With HSE, we obtain for a (11-20)-oriented TaSn2 surface (#180) (slab thickness = 8.9 Å) a work function φ of 4.17 eV.

With rev-vdW-DF2, we obtain for a two-dimensional crystal of Sn2Te3 (#62) (2 layers thick) a work function φ of 4.99 eV.